Calculated properties

Task: estimate the r²SCAN+D3(BJ)-ATM result for the (001) surface of LiPoO2Br (P21/m) (7.2 Å film).
Answer: electron affinity 3.96 eV

Task: estimate the r²SCAN result for a neutral Ge vacancy in TlGeI3 (Pnma) (40-atom cell, from the pure elements).
Answer: formation energy 1.73 eV

Task: estimate the GGA-PBEsol result for tetragonal CuRhScSi2 (I-4m2, No. 119) (remark: without LO-TO splitting).
Answer: highest zone-center phonon 497 cm-1

Q: What does BEEF-vdW give for orthorhombic AlCaPt (Pbcm, No. 57)?
A: The density of states within about 0.4 eV of the Fermi level is 0.448 states/eV per atom.

Task: estimate the HSEsol result for a neutral vacant rhodium site (Vac_{Rh}) (site 2 of 3) in tetragonal Ca2InRh4Sb3 (P-4m2, No. 115) (periodic cell with 30 atoms).
Answer: density of states within about 0.4 eV of the Fermi level 0.457 states/eV per atom

Q: What does MACE-MPA-0 (machine-learned potential) give for barium-site lutetium (Lu_{Ba}) (7-fold site) in orthorhombic barium orthosilicate (1/8 substitution)?
A: The substitution energy is -0.56 eV.

Q: What does GGA-PBEsol give for a (11-20) slab of hexagonal Al5Ga (P-6m2, No. 187) (film 7.1 angstroms in thickness) (remark: doubtful)?
A: The density of states within about 0.2 eV of the Fermi level is 0.569 states/eV per atom.

Task: estimate the rev-vdW-DF2 result for a thin film exposing the (110) face of AuBa2Mg (film thickness ~8 Å, plane indexed on the ordered lattice, Ni replacing the outermost Au atoms).
Answer: work function 2.63 eV

Task: estimate the HSE result for a (11-20) slab of hexagonal AgCo3Ni2 (P-6m2, No. 187) (film 3.8 angstroms in thickness) (remark: doubtful: the cells may be in different spin or electronic states, so their differences needn't come from the stated change).
Answer: work function 4.35 eV

Q: What does r²SCAN+rVV10 give for a neutral Pb-on-S antisite (site 1 of 5) in Pb8S5Se3 (Pm) (32-atom cell, from the pure elements) (remark: doubtful: it includes the strain energy of another functional's geometry)?
A: The formation energy is 3.39 eV.

Q: What does HSE give for CoCr2Se4 (C2/m)?
A: The magnetic moment is 1.00 μB/atom.

Task: estimate the HISS result for a (1 1 0) slab of monoclinic BrCl4Na5 (C2/m, No. 12) (film 15.1 angstroms in thickness).
Answer: computed band gap 6.19 eV

Task: estimate the AM05 result for the (010) surface of Y4N2S2Se (C2/m) (7.6 Å film).
Answer: electron affinity 2.45 eV

Task: estimate the vdW-DF3-opt2 result for zinc-site lithium (Li_{Zn}) (site 1 of 5) in monoclinic Mg3Se4Te4Zn5 (Pm, No. 6) (1/10 substitution) (remark: doubtful: it includes the strain energy of another functional's geometry).
Answer: substitution energy -0.23 eV

Task: estimate the r²SCAN+D3(BJ) result for selenium-site arsenic (As_{Se}) (next to 3 Hf) in trigonal Hf2S4Se2Zr (P3m1, No. 156) (1/8 substitution) (remark: doubtful: the k-mesh, or the interpolation on it, may be too coarse).
Answer: lattice constant c 18.02 Å, mean distance from the doped site to its 3 nearest neighbours 2.708 Å and change in volume per atom -0.395 %

Q: What does r²SCAN give for a (1 0 0) slab of tetragonal Al2InNP2 (I-4m2, No. 119) (film 7.5 angstroms in thickness)?
A: The surface energy is 0.75 J/m2.

Task: estimate the HSE result for a (10-10) slab of hexagonal Al3Hf3NiPt2 (P-62m, No. 189) (film 6.1 angstroms in thickness) (remark: doubtful: it includes the strain energy of another functional's geometry).
Answer: surface energy 2.27 J/m2

Task: estimate the r²SCAN+SOC result for scandium-site magnesium (Mg_{Sc}) in trigonal CaGa2Pt2Sc (P-3m1, No. 164) (1/6 substitution) (remark: doubtful: it includes the strain energy of another functional's geometry).
Answer: substitution energy 1.22 eV

Q: What does HSE give for silver-site cadmium (Cd_{Ag}) in tetragonal Ag2Pd9Sc (P4/mmm, No. 123) (1/8 substitution)?
A: The density of states within about 0.4 eV of the Fermi level is 0.605 states/eV per atom.

Task: estimate the HSE result for a (0001) slab of rhombohedral Ag8Cu (R-3, No. 148) (film 20.8 angstroms in thickness).
Answer: computed band gap 0.00 eV

Q: What does HSE give for a sheet of CrSeI (P21/m) (2 layers)?
A: The magnetic moment is 1.00 μB/atom.

Q: What does optPBE-vdW give for a neutral Al-on-V antisite in VCo9Al2 (P4/mmm) (48-atom cell, from the pure elements) (remark: doubtful: it includes the strain energy of another functional's geometry)?
A: The formation energy is 0.08 eV.

Q: What does HSE give for germanium-site bismuth (Bi_{Ge}) (site 1 of 5) in triclinic C3Ge5Si4Sn4 (P1, No. 1) (1/10 substitution)?
A: The density of states within about 0.4 eV of the Fermi level is 0.091 states/eV per atom.

Task: estimate the HSE result for double perovskite AlCa2O6Ta.
Answer: computed smallest direct gap 5.996 eV